Simulation summary

Crystal  Space group  Theory  B0 [GPa]
hexagonal AlZr3N2  P6_3/mmc  r²SCAN  177
Be7C2N2  P-4m2  r²SCAN  210
triclinic lithium perrhenate  P-1  r²SCAN  29
hexagonal Hf6OsSb2  P-62m  GGA-PBEsol  136
tetragonal Ru5OsAl7  I4mm  r²SCAN  215
monoclinic W9Se6S11  C2/m  r2SCAN+rVV10  56
HfGaGe  Cmcm  GGA-PBEsol  118
tetragonal Ba2PdH4  I4/mmm  r2SCAN+rVV10  34